DFT results

According to DFT-LDA, SrHfO₃ (perovskite) ((001) film, -1% epitaxial strain, P21/m phase, pseudocubic a ≤ b, monodomain, at constant strain and T = 0 K) (remark: not checked against measurements) has a minimum principal static relative permittivity of 23.4, a median eigenvalue of the static permittivity tensor εs of 26.6 and a largest eigenvalue of the static dielectric tensor of 29.7.

According to r²SCAN+rVV10 with PBEsol's Born charges and ε∞, Hf-substituted Ruddlesden-Popper Sr₃Ti₂O₇ (1 Hf on Ti sites per 2 f.u.) (stress-free, space group C2, the ideal Ruddlesden-Popper cell's axes a ≤ b, single domain at 0 K and fixed strain) (remark: this method missed its lab check; the cell is polar, so this may be a frozen ferroelectric's response) has a minimum principal static relative permittivity of 26.4, a median eigenvalue of the static permittivity tensor εs of 164 and a largest eigenvalue of the static dielectric tensor of 165.

According to DFT (PBEsol), a (111) SrTiO₃/BaTiO₃ perovskite SL (2 and 2 cation planes in turn, stress-free, space group Cm, pseudocubic axes a ≤ b ≤ c, single domain at 0 K and fixed strain) (remark: the same calculation in r2SCAN+rVV10 missed its lab check; the cell is polar, so this may be a frozen ferroelectric's response; omits the quantum motion that keeps real SrTiO3 non-polar) has a minimum principal static relative permittivity of 62.7, a median eigenvalue of the static permittivity tensor εs of 122 and a largest eigenvalue of the static dielectric tensor of 153.

At the r²SCAN+rVV10 with PBEsol's Born charges and ε∞ level, rutile TiO2 with 2 Sc for Ti and 2 interstitial Li in 8 formula units (lowest arrangement found, stress-free, space group C2, the ideal rutile cell's axes a ≤ b, single domain at 0 K and fixed strain) (remark: this method missed its lab check; the cell is polar, so this may be a frozen ferroelectric's response; undoped rutile TiO2 comes out much too soft) shows a minimum principal static relative permittivity of 24.5, a median eigenvalue of the static permittivity tensor εs of 63.3 and a largest eigenvalue of the static dielectric tensor of 71.2.

At the DFT-LDA level, Ruddlesden-Popper Sr3Zr2O7 ((001) film at +2% biaxial strain, space group Cmc21, the ideal Ruddlesden-Popper cell's axes a ≤ b, single domain at 0 K and fixed strain) (remark: not checked against measurements) shows a minimum principal static relative permittivity of 16.9, a median eigenvalue of the static permittivity tensor εs of 30.3 and a largest eigenvalue of the static dielectric tensor of 42.5.

According to DFT (PBEsol), La/Ga co-doped SrTiO₃ perovskite (4 La replacing Sr and 4 Ga replacing Ti per 8 f.u.) (monodomain at 0 K and constant strain, one unstressed quasi-random configuration, SG P1, pseudocubic lattice parameters a ≤ b ≤ c) (remark: the same calculation in r2SCAN+rVV10 missed its lab check; the cell is polar, so this may be a frozen ferroelectric's response; omits the quantum motion that keeps real SrTiO3 non-polar) has a minimum principal static relative permittivity of 51.1, a median eigenvalue of the static permittivity tensor εs of 67.0 and a largest eigenvalue of the static dielectric tensor of 77.1.

At the DFT (PBEsol) level, aluminum-doped TiO₂ anatase (2 Al in place of titanium and 1 vacant oxygen site in 8 formula units) (most stable of the configurations tested, unstressed P-1 structure, axes as in ideal anatase with a ≤ b, single-domain constant-strain values at 0 K) (remark: the same calculation in r2SCAN+rVV10 missed its lab check; the anatase cell is partly reconstructed; a lower form of the anatase cell exists) shows a minimum principal static relative permittivity of 14.4, a median eigenvalue of the static permittivity tensor εs of 19.8 and a largest eigenvalue of the static dielectric tensor of 24.2.

At the DFT-LDA level, Al-doped rutile TiO₂ with 2 Al replacing Ti and 1 O vacancy per 16 formula units (lowest arrangement found, (110) film strained 50% of the way to the lattice of MoO2, space group Cm, the ideal rutile cell's axes a ≤ b, single domain at 0 K and fixed strain) (remark: the same calculation in r2SCAN+rVV10 missed its lab check; the rutile cell can't hold a distortion that may lower it; for one orientation of the dopants; the cell is polar, so this may be a frozen ferroelectric's response; undoped rutile TiO2 comes out much too soft) shows a minimum principal static relative permittivity of 53.8, a median eigenvalue of the static permittivity tensor εs of 135 and a largest eigenvalue of the static dielectric tensor of 209.

At the DFT-LDA level, anatase TiO₂ co-doped with 1 Bi and 1 Ta on Ti sites per 8 formula units (most stable of the configurations tested, unstressed P1 structure, axes as in ideal anatase with a ≤ b, single-domain constant-strain values at 0 K) (remark: the same calculation in r2SCAN+rVV10 missed its lab check; the cell is polar, so this may be a frozen ferroelectric's response) shows a minimum principal static relative permittivity of 25.8, a median eigenvalue of the static permittivity tensor εs of 45.3 and a largest eigenvalue of the static dielectric tensor of 122.

At the r²SCAN+rVV10 with PBEsol's Born charges and ε∞ level, perovskite LaScO3 ((001) film at 0% biaxial strain, space group Pnma, pseudocubic axes a ≤ b, single domain at 0 K and fixed strain) (remark: not checked against measurements) shows a minimum principal static relative permittivity of 28.7, a median eigenvalue of the static permittivity tensor εs of 30.1 and a largest eigenvalue of the static dielectric tensor of 30.5.

According to DFT (PBEsol), perovskite-type SrTiO₃ with 1 Ti atom and 2 O atoms removed from a cell of 8 formula units (most stable configuration found, fully relaxed, P1 symmetry, pseudocubic a ≤ b ≤ c, clamped single-domain values at 0 K) (remark: the same calculation in r2SCAN+rVV10 missed its lab check; the cell is polar, so this may be a frozen ferroelectric's response; omits the quantum motion that keeps real SrTiO3 non-polar) has a minimum principal static relative permittivity of 75.4, a median eigenvalue of the static permittivity tensor εs of 88.2 and a largest eigenvalue of the static dielectric tensor of 148.

According to DFT (PBEsol), rutile TiO₂ codoped with 1 La_Ti and 1 F_O per 16 f.u. (most stable configuration found, fully relaxed cell, monoclinic Cm, parent rutile axes with a ≤ b, monodomain, constant strain, T = 0 K) (remark: the same calculation in r2SCAN+rVV10 missed its lab check; the rutile cell is partly reconstructed; the rutile cell can't hold a distortion that may lower it; a very soft mode makes the permittivity uncertain along one axis; the cell is polar, so this may be a frozen ferroelectric's response; undoped rutile TiO2 comes out much too soft) has a minimum principal static relative permittivity of 48.3, a median eigenvalue of the static permittivity tensor εs of 248 and a largest eigenvalue of the static dielectric tensor of 456.

At the DFT-LDA level, TiO₂:In,H (rutile, 2 In_Ti + 2 H_i in 8 f.u.) (lowest arrangement found, stress-free, space group Ima2, the ideal rutile cell's axes a ≤ b, single domain at 0 K and fixed strain) (remark: the same calculation in r2SCAN+rVV10 missed its lab check; undoped rutile TiO2 comes out much too soft) shows a minimum principal static relative permittivity of 23.4, a median eigenvalue of the static permittivity tensor εs of 41.4 and a largest eigenvalue of the static dielectric tensor of 57.5.

According to DFT-LDA, rutile-type TiO₂ with 1 Sn substituted for Ti per 8 formula units (fully strained epitaxial (101) film on SnO₂, P1 phase, ideal rutile axes, monodomain, T = 0 K, fixed strain) (remark: the same calculation in r2SCAN+rVV10 missed its lab check; for one orientation of the dopants; the cell is polar, so this may be a frozen ferroelectric's response; undoped rutile TiO2 comes out much too soft) has a minimum principal static relative permittivity of 71.9, a median eigenvalue of the static permittivity tensor εs of 96.8 and a largest eigenvalue of the static dielectric tensor of 142.

According to DFT (PBEsol), (Ga, Nb) co-doped BaTiO₃ perovskite (1 Ga and 1 Nb on Ti sites per 8 f.u.) (energetically preferred among the configurations studied, no residual stress, space group No. 8 (Cm), a ≤ b ≤ c (pseudocubic), monodomain at 0 K with strain held fixed) (remark: the same calculation in r2SCAN+rVV10 missed its lab check; the cell is polar, so this may be a frozen ferroelectric's response) has a minimum principal static relative permittivity of 38.5, a median eigenvalue of the static permittivity tensor εs of 79.3 and a largest eigenvalue of the static dielectric tensor of 90.9.

At the DFT-LDA level, LaAlO₃ (perovskite) (single-domain C2/m phase at 0 K, (111) thin film with -2% in-plane biaxial strain, axes apc ≤ bpc ≤ cpc, strain held fixed) (remark: not checked against measurements) shows a minimum principal static relative permittivity of 21.1, a median eigenvalue of the static permittivity tensor εs of 22.5 and a largest eigenvalue of the static dielectric tensor of 24.2.